Simulation summary

At the PBE level, orthorhombic PtAg6CuAl8 (Pmmm, #47) (remark: doubtful: it includes the strain energy of another functional's geometry) shows a formation energy of -0.11 eV/atom.